We ran PBEsol on a thin film exposing the (001) face of MnAlGe (thickness of about 12 Å, with substitution of the outermost Al by Mg) and found that its avg. NN distance rNN is 2.547 Å, its thickness d from the bottommost to the topmost atom is 9.914 Å and its distance from a substituted site to the nearest host atom in the film is 2.764 Å.
We ran r2SCAN on the (010) facet of PtPdSi2 [No. 31] (5.5-Å-thick slab) and found that its avg. NN distance rNN is 2.396 Å, its extent of the slab's atomic coordinates along the surface normal is 4.512 Å and its minimum interatomic distance is 2.368 Å.
When the (110) facet of CaHfIrZn [No. 216] (4.7-Å-thick slab) is calculated with PBEsol, the avg. NN distance rNN is 2.662 Å, the extent of the slab's atomic coordinates along the surface normal is 3.566 Å and the minimum interatomic distance is 2.566 Å.
When the (11-20) facet of SiC [No. 166] (9.3-Å-thick slab) is calculated with PBE, the avg. NN distance rNN is 1.702 Å, the extent of the slab's atomic coordinates along the surface normal is 7.882 Å and the minimum interatomic distance is 1.357 Å.
We ran PBEsol on the (010) facet of PtNiGe2 [No. 11] (7.2-Å-thick slab) and found that its avg. NN distance rNN is 2.366 Å, its extent of the slab's atomic coordinates along the surface normal is 5.498 Å and its minimum interatomic distance is 2.303 Å.
We ran PBE on the (100) facet of ordered Sc0.75Ga0.25N [No. 139] (11.2-Å-thick slab) and found that its avg. NN distance rNN is 2.173 Å, its extent of the slab's atomic coordinates along the surface normal is 8.934 Å and its minimum interatomic distance is 2.112 Å.
When the (100) facet of NiZrP2 [No. 129] (5.4-Å-thick slab) is calculated with PBE, the avg. NN distance rNN is 2.385 Å, the extent of the slab's atomic coordinates along the surface normal is 3.788 Å and the minimum interatomic distance is 2.164 Å.
When the (11-20) facet of NbSi3C4 [No. 160] (4.7-Å-thick slab) is calculated with r2SCAN, the avg. NN distance rNN is 1.847 Å, the extent of the slab's atomic coordinates along the surface normal is 3.312 Å and the minimum interatomic distance is 1.786 Å.
When the (100) facet of ordered In0.25Al0.75As [No. 139] (5.4-Å-thick slab) is calculated with PBEsol, the avg. NN distance rNN is 2.579 Å, the extent of the slab's atomic coordinates along the surface normal is 3.860 Å and the minimum interatomic distance is 2.527 Å.
We ran PBEsol on the (110) facet of RuPdZnPb [No. 99] (11.4-Å-thick slab) and found that its avg. NN distance rNN is 2.640 Å, its extent of the slab's atomic coordinates along the surface normal is 9.863 Å and its minimum interatomic distance is 2.576 Å.
We ran PBEsol on the (010) facet of GaAl3PSb3 [No. 8] (8.5-Å-thick slab) and found that its avg. NN distance rNN is 2.505 Å, its extent of the slab's atomic coordinates along the surface normal is 7.306 Å and its minimum interatomic distance is 2.339 Å.
We ran PBEsol on the (110) facet of EuZn3 [No. 225] (7.0-Å-thick slab) and found that its avg. NN distance rNN is 2.763 Å, its extent of the slab's atomic coordinates along the surface normal is 5.296 Å and its minimum interatomic distance is 2.653 Å.